Computed values

## a-InGaZnO (In:Ga:Zn = 1:3:2), Ga atom (bonded to 4 O; 2.90 Å from the defect) at interstitial H (charge +1; as a hydroxyl; nearest metals Ga at 2.3 Å, Zn at 2.4 Å, Zn at 2.5 Å, Zn at 2.7 Å and Ga at 2.9 Å)
HSE06 on r2SCAN geometries results
remark: such values missed their lab check; a learned potential made the glass; includes a lasting rearrangement of the glass; the sign means little, as η is near 1
⁷¹Ga C_Q: 19.0 MHz

## a 4-layer stack of GaS in AbbA BccB CaaC BccB stacking, sites lettered from the bottom, anions in capitals
HSE06 on r2SCAN+rVV10 geometries results
remark: not checked against measurements
VBM at Γ relative to the vacuum level above: -6.268 eV
VBM weight on layer 1 from the bottom: 13 %
VBM weight on layer 2 from the bottom: 37 %
VBM weight on layer 3 from the bottom: 37 %
VBM weight on layer 4 from the bottom: 13 %
E_CBM(M) − E_vac (top side): -3.707 eV

## amorphous In-Ga-Zn oxide (In:Ga:Zn = 2:3:1), In atom (bonded to 6 O; 3.26 Å from the defect) at an O vacancy holding two H (charge 0; as two H on metals; the missing O was bonded to 1 In and 2 Ga; nearest metals Ga at 2.0 Å, In at 2.1 Å, Ga at 2.5 Å, In at 3.0 Å and Ga at 3.4 Å)
r²SCAN results
remark: not checked against measurements; a learned potential made the glass; with the core hole its sign may differ
initial-state In 1s core-level binding energy shift relative to the In average in the defect-free film: 0.09 eV
In 1s binding energy shift without final-state effects, relative to the same atom in the absence of the defect: 0.18 eV

## O vacancy with added S near the amorphous SiO2/amorphous InGaZnO4 interface (model 2), 1.3 Å into the a-InGaZnO4 from interface 2
r²SCAN results
remark: one site in one model; shallow levels aren't counted; the passivant doesn't stay bonded at the defect; includes a wider rearrangement of the stack; a more oxidized form may be more stable; its depth differs with its charge
stable charge state at the VBM of amorphous InGaZnO4: 6 e